BaAu$_{4}$Al$_{8}$Si in I4/mmm; DFT (r2SCAN); ħω_p: 3.96 eV; RMS Fermi velocity: 7.15 ×10⁵ m/s; interconnect figure of merit ρλ: 24.3 ×10⁻¹⁶ Ω m²; minimum plasma frequency: 2.32 eV; ω$_{p}$,max: 4.56 eV; electrical resistivity times electron mean free path (ρ·λ) for transport along the best axis: 18.4 ×10⁻¹⁶ Ω m²
RbMnPaSe$_{4}$ in P2$_{1}$/m; r²SCAN+rVV10; Mn spin moment magnitude (with SOC): 3.97 μB; Pa spin moment magnitude (with SOC): 0.16 μB